Simulation summary

Nd3Se2I5 [Pnma] by HSE06 (remark: 4f levels left out) → computed smallest direct gap 2.81 eV, computed E_gap with SO coupling 2.59 eV
(0 1 1) Zr6ON2 surface [Pnnm] by r2SCAN → γ_surf 1.9 J/m^2